DFT results

La4SnSe2S [I4/mmm, No. 139] was studied in DFT (LDA) (remark: doubtful: it includes the strain energy of another functional's geometry), where its E_mix (ref. La4SnSe3 and La4SnS3, both I4/mmm) equals -0.282 meV/atom.